Simulation summary

Within MACE-MPA-0 (machine-learned potential), NaIBr₂ (space group P6₃/mmc) is found to have a bulk modulus of 10 GPa.

Zr₂TiRh₃ (space group P4/mmm) was studied in PET-OMat-S (machine-learned potential), where its bulk modulus equals 166 GPa.

Within PET-OMat-S (machine-learned potential), SnGe₄S₂Se₃ (space group R3m) is found to have a bulk modulus of 34 GPa.

SrGaAlTeSe₃ (space group Aem2) was studied in PET-OMAD-S (machine-learned potential), where its bulk modulus equals 30 GPa.

Ti₂Cr₂CN (space group Imma) was studied in PBEsol, where its bulk modulus equals 266 GPa.

Within PET-MAD-S 1.6 (machine-learned potential), KO₃At (space group R3c) is found to have a bulk modulus of 40 GPa.

TaV₂C (space group Cmcm) was studied in HSE06, where its bulk modulus equals 283 GPa.

Within MACE-MPA-0 (machine-learned potential), LaZnSi (space group I-4m2) is found to have a bulk modulus of 70 GPa.

Within PBEsol, Mg₄LaGa₃ (space group P4/mmm) is found to have a bulk modulus of 54 GPa.

Within rigid-ion Morse (force field), Mg₄SnSiO₈ (space group I-4) is found to have a bulk modulus of 99 GPa.

Co₄SbAs₃S₄ (space group P1) was studied in PBEsol, where its bulk modulus equals 153 GPa.

Cd₂HgZnS₄ (space group Amm2) was studied in PBEsol, where its bulk modulus equals 64 GPa.

Within r2SCAN, BaSrPd₂Ge₆ (space group Amm2) is found to have a bulk modulus of 77 GPa.

Cs₂RbGaF₆ (space group R-3) was studied in SevenNet-0 (machine-learned potential), where its bulk modulus equals 31 GPa.

Within PBEsol, Eu₂Ag₂Al (space group Immm) is found to have a bulk modulus of 54 GPa.

PbGe₃ (space group R-3m) was studied in LDA, where its bulk modulus equals 56 GPa.

Within PBEsol, La2CuGaSb (space group P4/mmm) is found to have a bulk modulus of 59 GPa.

Ca₃GaO (space group Pm-3m) was studied in LDA, where its bulk modulus equals 62 GPa.

NiZnGe (space group Imma) was studied in PET-OMat-S (machine-learned potential), where its bulk modulus equals 100 GPa.

LiSr2AgP2 (space group P-6m2) was studied in BEEF-vdW, where its bulk modulus equals 48 GPa.

Within PBEsol, Sr₄Sn₄AsP₃ (space group Cm) is found to have a bulk modulus of 35 GPa.

Within Stillinger-Weber (force field), Zn₃CdHg₂Se₄Te₂ (space group Cm) is found to have a bulk modulus of 59 GPa.

Within PBEsol, KAuCdS2 (space group P2/c) is found to have a bulk modulus of 24 GPa.

Ti₃MoRu₂ (space group Cmmm) was studied in PET-OMAD-S (machine-learned potential), where its bulk modulus equals 189 GPa.